Simulation summary

1. intermetallic Ag5Cu2 (space group #12), neutral Cu vacancy, supercell size: 35 atoms: GAM DOS within ~0.4 eV of E_F 0.279 states/eV per atom
2. intermetallic Hf2Zn3 (space group #63): PET-OMAD-S (machine-learned potential) (remark: without LO-TO splitting) maximum zone-center phonon frequency (no LO-TO splitting) 255 1/cm
3. YPd2Ga (space group Pnma): r2SCAN+D3(BJ)-ATM DOS within ~0.4 eV of E_F 0.479 states/eV per atom
4. intermetallic PtCu2Al (space group #119), (1 0 0)-oriented surface, 5.6 Å thick: r2SCAN+SOC E_vac − E_F 4.71 eV
5. InAl5N3P3 (space group P3m1), Ge substituting for P (next to 3 Al and 1 In), 1 in 12: r2SCAN+SOC DOS within ~0.4 eV of E_F 0.080 states/eV per atom
6. yttrium bismuth sulfide (Y3Bi2S) (space group #164), (11-20)-oriented surface, 8.4 Å thick: DFT-r2SCAN calculated bandgap 0.00 eV
7. intermetallic NiAu5 (space group #12), (1 0 0)-oriented surface, 4.4 Å thick: DFT-HSE06 (remark: doubtful: it includes the strain energy of another functional's geometry) γ_surf 1.06 J/m^2
8. intermetallic FePtNi2 (space group #139): DFT-HSE06 DOS within ~0.2 eV of E_F 0.290 states/eV per atom, spin polarization around the Fermi energy -33.63 %, maximum local spin moment 3.519 μB